Calculated properties

formula  space group  case  method  remark  result
BeIn2S4  I-4  -  r2SCAN+rVV10  -  shear modulus 25 GPa; Young's modulus 65 GPa
AcKO<sub>4</sub>Si  Pnma, no. 62  -  r²SCAN  -  net magnetic moment 0.00 μB per atom
CSSc<sub>2</sub>  P6<sub>3</sub>/mmc, no. 194  -  HSE06  -  computed band gap 0.39 eV
Zn3BeO4  Pmn21  (210) surface  r²SCAN  -  ionization potential 6.13 eV
Cu3Ta4O12  R32  neutral O vacancy, O-rich  r²SCAN  -  formation energy 3.09 eV
Bi<sub>2</sub>Ge<sub>3</sub>O<sub>9</sub>  P6<sub>3</sub>/m, no. 176  -  r²SCAN  -  density 6.16 g/cm³; energy above competing phases 21 meV/atom; cohesive energy 4.63 eV/atom
(111)-oriented Ag<sub>2</sub>SeTe<sub>2</sub> surface  R-3m, no. 166  -  r2SCAN+rVV10  -  work function 4.98 eV
Cr<sub>4</sub>O<sub>7</sub>Rb<sub>2</sub>  P2<sub>1</sub>/m, no. 11  -  r²SCAN  the magnetic order is undecided  net magnetic moment 0.00 μB per atom
NbPt<sub>2</sub>Zn  I4/mmm, no. 139  -  r²SCAN  the magnetic order is undecided  net magnetic moment 0.18 μB per atom
C<sub>37</sub>Si<sub>35</sub>  P-4m2, no. 115  ion: Cu, by: interstitial, directions: 1  a search for hops corrected in HSE06 (with a learned potential, which alone relaxed some or all structures)  here with no correction for the supercell's size  migration barrier for interstitial Cu along the easiest path, by HSE06 2.24 eV
(011)-oriented Ge<sub>4</sub>Hf<sub>3</sub>Sc<sub>2</sub> surface  Pnma, no. 62  -  r²SCAN  -  work function 4.07 eV
Ni<sub>2</sub>Te  R3m, no. 160  -  r²SCAN  -  computed band gap 0.00 eV
Ga<sub>2</sub>P<sub>4</sub>SiZn  I-42m, no. 121  -  HSE06  -  computed band gap 2.17 eV
Co<sub>2</sub>Ge<sub>3</sub>O<sub>12</sub>Sb  Cmm2, no. 35  -  r2SCAN+U  -  formation energy -1.57 eV per atom
Mg<sub>14</sub>O<sub>15</sub>Zn  I4/m, no. 87  -  r²SCAN  -  bulk modulus 168 GPa
strontium fluoroberyllate (SrBeF<sub>4</sub>)  P2<sub>1</sub>/c, no. 14  -  r²SCAN  -  density 3.88 g/cm³; energy above competing phases 7 meV/atom; cohesive energy 5.44 eV/atom